* Zn at the coincidence interface of Ir(111) with Ti-terminated TiN(111), one solute atom per 1.02 nm², matched at 16:13 surface cells, rotated by 13.9°, TiN strained by 0.8% and 0.8%: r²SCAN (remark: not checked against measurements; an idealized interface, with no sites tried inside the TiN; the conductor would break within itself first) free-surface segregation energy of a solute from a substitutional site in bulk Ir to the Ir fracture surface (negative if bound) -0.84 eV
* W impurity at the coincidence-matched Ir(111)/bilayer-graphene heterointerface, 1 solute per 0.83 nm², 13:16 surface-cell coincidence, twist 13.9°, graphene strain -0.5% and -0.5%: r2SCAN+rVV10 (remark: not checked against measurements; an idealized interface, with no sites tried inside the graphene) free-surface segregation energy from a substitutional site in bulk Ir (negative if bound) (solute on the graphene fracture surface) 9.00 eV
* interfacial Al in coherently matched Ir(111)/Ru(0001), one solute atom per 0.77 nm², with Ru strained 0.5% and 0.5% to fit a 1:1 surface-cell match at 0° rotation: r²SCAN (remark: not checked against measurements; an idealized interface, with no sites tried inside the Ru; the conductor would break within itself first) solute energy on the Ru cleavage surface minus that on a substitutional site in bulk Ir (negative means segregation) 0.92 eV
* Ru at the Ir(111)/TaN(0001) coincidence interface with Ta-terminated WC-type TaN, A = 1.02 nm² per solute, coincidence lattice of 16:13 surface meshes, azimuthal rotation 13.9°, TaN strained by 2.7% and 2.7%: r²SCAN (remark: not checked against measurements; an idealized interface, with no sites tried inside the TaN; the host has moments that may be an artifact; the conductor would break within itself first) fracture-surface segregation energy of a solute from a substitutional site in bulk Ir to the TaN fracture surface, negative if bound -0.31 eV